Simulation summary

PBEsol run on MgZrZn2 in P4/mmm, tetragonal finished: formation energy = -0.20 eV atom⁻¹
SevenNet-l3i5 (machine-learned potential) run on CdGaSbSe in R3m, rhombohedral finished: frequency of the lowest Γ-point optical mode (negative values denote imaginary frequencies) = 39.26 cm^-1
PBEsol run on CaLaAsTe in R3m, rhombohedral (remark: without LO-TO splitting) finished: highest Γ-point phonon frequency = 203 cm^-1
r²SCAN run on LaLuAg2O2 in Imma, orthorhombic finished: volumetric mass density = 7.991 g cm⁻³, average nearest-neighbor distance = 2.427 angstrom, a-axis length = 5.495 angstrom, cell length b = 5.583 angstrom, unit-cell edge length c = 15.22 angstrom, mean interatomic distance between lanthanum and its 4 nearest neighbouring atoms = 2.371 angstrom
LDA run on Na2AuCl in Fm-3m, cubic finished: volume = 20.6 Å³ per atom
HSE12 run on C15 TiCo2 in Fd-3m, cubic, +3% biaxial strain in the (110) plane finished: frequency of the lowest Γ-point optical mode (negative values denote imaginary frequencies) = -142.3 cm^-1
PET-MAD-S 1.6 (machine-learned potential) run on TiRu2Ge in Fm-3m, +1.8% shear strain between [110] and [001] finished: strain energy = 1.471 meV atom⁻¹, tangential stress = 1.857 GPa
PBEsol+D3(BJ) run on In5Ga2As7 in I-4m2, tetragonal (remark: doubtful: it includes the strain energy of another functional's geometry) finished: formation energy = -0.18 eV atom⁻¹
PBEsol run on BaSnO3 in Imma finished: formation energy = -2.30 eV atom⁻¹
WC run on BaTiP2S8 in P-3, trigonal (remark: doubtful: it includes the strain energy of another functional's geometry) finished: formation energy = -0.84 eV atom⁻¹
MACE-MPA-0+D3(BJ) (machine-learned potential) run on Li4CuNBrCl in Imm2, orthorhombic finished: formation energy = -1.12 eV atom⁻¹
PET-OMat-S (machine-learned potential) run on Ag2AuTlTiS4 in P-42m finished: Hill-averaged shear modulus GH = 7.18 GPa, Young's modulus (Voigt–Reuss–Hill average) = 20.26 GPa, highest Γ-point phonon frequency of the simulation cell = 381.4 cm^-1, Poisson's ratio (Voigt–Reuss–Hill average) = 0.411, longitudinal sound speed in the polycrystalline material = 2.910 km s⁻¹, polycrystalline transverse sound velocity = 1.134 km s⁻¹
PBEsol run on ScHf2B6 in P6/mmm, hexagonal finished: density of states within about 0.2 eV of the Fermi energy = 0.162 states/eV per atom, Hill-averaged shear modulus GH = 244.1 GPa, Young's modulus (Voigt–Reuss–Hill average) = 547.9 GPa, elastic stiffness constant C11 = 596.0 GPa, elastic stiffness constant C12 = 56.87 GPa, elastic stiffness constant C13 = 108.3 GPa
SCAN run on Ta2Rh in I4/mcm, tetragonal finished: density of states within about 0.2 eV of the Fermi energy = 0.762 states/eV per atom
LDA run on P2Se in P21/m, monoclinic, +0.75% biaxial strain in the (001) plane finished: frequency of the lowest Γ-point optical mode (negative values denote imaginary frequencies) = 73.94 cm^-1
r²SCAN+SOC run on Sc2ZrIn in Pmm2, orthorhombic finished: density of states within about 0.2 eV of the Fermi energy = 0.744 states/eV per atom, mean Fermi velocity ⟨vF⟩ = 2.645 10⁵ m/s
HSE06 run on CsSnO6I in P312, trigonal finished: frequency of the lowest Γ-point optical mode (negative values denote imaginary frequencies) = 50.95 cm^-1
PBEsol run on ScSbO4 in Cmmm, orthorhombic, +0.8% uniaxial strain along [010] finished: strain energy = 0.532 meV atom⁻¹, uniaxial stress σ (positive in tension) = 2.174 GPa
PBEsol run on Ga4PAs2Sb in I-42m, tetragonal finished: polycrystalline transverse sound velocity = 2.840 km s⁻¹, Debye temperature derived from elastic moduli = 328.4 K
r²SCAN run on Y3O4I in P4/mmm, tetragonal finished: formation energy = -3.47 eV atom⁻¹
r²SCAN run on La2LiZnSi2 in P-6m2, hexagonal finished: electrical resistivity at 300 K = 95.0 uOhm cm
r²SCAN run on MgLaAgAu in R3m finished: formation energy = -0.54 eV atom⁻¹
HISS run on montroydite (HgO) in Pnma, -1% biaxial strain in the (001) plane finished: theoretical minimum direct band gap = 3.742 eV
LDA run on AgCd2GaSe4 in I-42m, tetragonal finished: Hill-averaged shear modulus GH = 18.35 GPa, Young's modulus (Voigt–Reuss–Hill average) = 50.02 GPa, elastic stiffness constant C11 = 76.70 GPa, elastic stiffness constant C12 = 54.21 GPa, elastic stiffness constant C13 = 53.31 GPa, elastic stiffness constant C33 = 73.41 GPa
MACE-MPA-0 (machine-learned potential) run on AgLaYAl in F-43m, cubic finished: Hill-averaged shear modulus GH = 25.26 GPa, Young's modulus (Voigt–Reuss–Hill average) = 65.56 GPa, elastic stiffness constant C11 = 75.86 GPa, elastic stiffness constant C12 = 43.18 GPa, elastic stiffness constant C44 = 33.82 GPa, Poisson's ratio (Voigt–Reuss–Hill average) = 0.298
PBEsol run on Be2SnGeP4 in I-4, tetragonal finished: volume = 18.4 Å³ per atom
LDA run on Cs2Na3LiSbAs in Pm (remark: without LO-TO splitting) finished: highest Γ-point phonon frequency = 289 cm^-1
WC run on TaVCN in P-3m1, trigonal finished: theoretical energy band gap = 0.00 eV
PBEsol run on MoWSi2C4 in P3m1, trigonal finished: volume = 11.4 Å³ per atom
PBEsol+SOC run on hcp Co, +1% uniaxial strain along [1-100] finished: theoretical energy band gap = 0.00 eV [lab value: unstrained Co (P63/mmc): band gap = 0 eV (a metal, no gap)]
r²SCAN run on SrPt3Al2 in P6/mmm, hexagonal finished: formation energy = -1.11 eV atom⁻¹
PET-MAD-S 1.6 (machine-learned potential) run on CsTl2NbSe4 in I-42m, tetragonal finished: Hill-averaged shear modulus GH = 5.45 GPa, Young's modulus (Voigt–Reuss–Hill average) = 14.91 GPa, elastic stiffness constant C11 = 45.24 GPa, elastic stiffness constant C12 = 9.56 GPa, elastic stiffness constant C13 = 6.32 GPa, elastic stiffness constant C33 = 35.71 GPa